Calculated properties

- free-standing (111) slab of monoclinic (P21/c) HfO2 with 5 cation layers, substitutional NH on O sites, 4 per side per 49 Å² cell: r2SCAN+rVV10 (remark: not checked against measurements) average bond length d_avg of surface N coordinated to 4 metal atoms 2.13 Å, mean QTAIM charge of surface N with 4 nearest-neighbour cations -1.70 e, mean bond distance from surface NH to its 3 neighbouring cations 2.26 Å, mean Bader charge of surface μ_3-NH -1.26 e, mean bond distance from surface NH2 to its 2 neighbouring cations 2.31 Å, mean Bader charge of surface μ_2-NH2 -0.66 e